| crystal | symmetry | functional | result |
|---|---|---|---|
| SrIrAuGa2 | No. 129 | DFT-r2SCAN | Sr-site Vzz 1.71 ×10²¹ V/m²; EFG asymmetry (Sr) 0.00; magnitude of CQ(Sr) 12.6 MHz; highest NQR transition frequency for Sr 2.11 MHz |
| ScMnGe2 | No. 71 | DFT-r2SCAN | total magnetic moment per atom 0.8 μB/atom |
| Sc4Zr | No. 87 | DFT-r2SCAN | total magnetic moment per atom 0.0 μB/atom |
| Ba2FeInO5 | Imma | r2SCAN+U | In-site Vzz 11.2 ×10²¹ V/m²; EFG asymmetry (In) 0.20; magnitude of CQ(In) 208 MHz; highest NQR transition frequency for In 34.6 MHz |